1. the gas-phase reaction TaMe5 + NH3 → TaMe4(NH2) + CH4: transition-state theory on CCSD(T)//PBE0-D3(BJ) (remark: not checked against measurements; the barrier from the reactants' complex may be much higher) lg(k′/s⁻¹) at 200 °C and 100 Pa coreactant partial pressure, pseudo-first-order -2.5, lg(k′/s⁻¹) at 300 °C and 100 Pa coreactant partial pressure, pseudo-first-order -1.7, lg(k′/s⁻¹) at 400 °C and 100 Pa coreactant partial pressure, pseudo-first-order -1.1
2. gas-phase reaction Rh(Me-amd)3 + NH3 → Rh(NH2)(Me-amd)2 + HMe-amd, Me-amd: N,N'-dimethylacetamidinato: transition-state theory on r²SCAN-D4//PBE0-D3(BJ) (remark: not checked against measurements; the saddle lies below the separated products; the reactants first form a complex; the barrier from the reactants' complex may be much higher) lg(k′/s⁻¹) at 300 °C and 100 Pa coreactant partial pressure, pseudo-first-order -1.2, lg(k′/s⁻¹) at 400 °C and 100 Pa coreactant partial pressure, pseudo-first-order 0.4
3. gas-phase reaction TaMe5 + HF → TaMe4F + CH4: transition-state theory on ωB97M-V//PBE0-D3(BJ) (remark: not checked against measurements; the reactants first form a complex; the barrier from the reactants' complex may be much higher) lg(k′/s⁻¹) at 200 °C and 100 Pa coreactant partial pressure, pseudo-first-order 3.2, lg(k′/s⁻¹) at 300 °C and 100 Pa coreactant partial pressure, pseudo-first-order 3.1, lg(k′/s⁻¹) at 400 °C and 100 Pa coreactant partial pressure, pseudo-first-order 3.0
4. gas-phase reaction Cr(Me-amd)3 + H2O → Cr(OH)(Me-amd)2 + HMe-amd, Me-amd: N,N'-dimethylacetamidinato: transition-state theory on ωB97M(2)//PBE0-D3(BJ) (remark: not checked against measurements; the saddle lies below the separated products; a lower saddle may have been missed; the barrier from the reactants' complex may be much higher) lg(k′/s⁻¹) at 200 °C and 100 Pa coreactant partial pressure, pseudo-first-order -1.7, lg(k′/s⁻¹) at 300 °C and 100 Pa coreactant partial pressure, pseudo-first-order -1.0, lg(k′/s⁻¹) at 400 °C and 100 Pa coreactant partial pressure, pseudo-first-order -0.6
5. gas-phase reaction Al(Me-amd)3 + H2O → Al(OH)(Me-amd)2 + HMe-amd, Me-amd: N,N'-dimethylacetamidinato: transition-state theory on r²SCAN-D4//PBE0-D3(BJ) (remark: not checked against measurements; the saddle lies below the separated products; the reactants first form a complex; the barrier from the reactants' complex may be much higher) lg(k′/s⁻¹) at 200 °C and 100 Pa coreactant partial pressure, pseudo-first-order 4.7, lg(k′/s⁻¹) at 300 °C and 100 Pa coreactant partial pressure, pseudo-first-order 4.2, lg(k′/s⁻¹) at 400 °C and 100 Pa coreactant partial pressure, pseudo-first-order 3.8